DFT results

Bi2OSe2 [P4/nmm], temperature: 600, carriers: holes, doping: 19 / r2SCAN / p-type power factor anisotropy at 600 K (AMSET, best-axis peak over worst-axis value at the same doping): 142.9 / ZT_max (p-type, T = 600 K, κ<sub>ph</sub> assumed): 0.60 / hole deformation potential Ξ<sub>h</sub>: 2.9 eV / electronic relative permittivity ε<sub>el</sub> provided to AMSET: 16.7
ottemannite tin sesquisulfide, temperature: 600, carriers: holes, doping: 19 / r2SCAN / p-type power factor anisotropy at 600 K (AMSET, best-axis peak over worst-axis value at the same doping): 12.7 / ZT_max (p-type, T = 600 K, κ<sub>ph</sub> assumed): 0.29 / hole deformation potential Ξ<sub>h</sub>: 3.6 eV / electronic relative permittivity ε<sub>el</sub> provided to AMSET: 8.6
rhombohedral In<sub>4</sub>SnS<sub>8</sub> (stannum indium sulfide) [R3m], temperature: 600, carriers: holes, doping: 19 / r2SCAN / p-type power factor anisotropy at 600 K (AMSET, best-axis peak over worst-axis value at the same doping): 1.4 / ZT_max (p-type, T = 600 K, κ<sub>ph</sub> assumed): 0.36 / hole deformation potential Ξ<sub>h</sub>: 1.5 eV / electronic relative permittivity ε<sub>el</sub> provided to AMSET: 6.5
BaCaSn [Pnma], temperature: 600, carriers: holes, doping: 19 / r2SCAN / p-type power factor anisotropy at 600 K (AMSET, best-axis peak over worst-axis value at the same doping): 9.2 / ZT_max (p-type, T = 600 K, κ<sub>ph</sub> assumed): 0.31 / hole deformation potential Ξ<sub>h</sub>: 2.6 eV / electronic relative permittivity ε<sub>el</sub> provided to AMSET: 14.2 / static dielectric constant used in AMSET: 26.0 / effective polar optical phonon energy: 15 meV
orthorhombic BaAg<sub>4</sub>Se<sub>3</sub> [Cmcm], temperature: 600, carriers: holes, doping: 19 / r2SCAN / p-type power factor anisotropy at 600 K (AMSET, best-axis peak over worst-axis value at the same doping): 9.7 / ZT_max (p-type, T = 600 K, κ<sub>ph</sub> assumed): 0.18 / hole deformation potential Ξ<sub>h</sub>: 2.7 eV / electronic relative permittivity ε<sub>el</sub> provided to AMSET: 9.7
tetragonal Cu<sub>2</sub>HgSiS<sub>4</sub> [I-42m], temperature: 600, carriers: holes, doping: 19 / r2SCAN / p-type power factor anisotropy at 600 K (AMSET, best-axis peak over worst-axis value at the same doping): 1.7 / ZT_max (p-type, T = 600 K, κ<sub>ph</sub> assumed): 0.74 / hole deformation potential Ξ<sub>h</sub>: 1.5 eV / electronic relative permittivity ε<sub>el</sub> provided to AMSET: 8.3 / static dielectric constant used in AMSET: 13.0 / effective polar optical phonon energy: 19 meV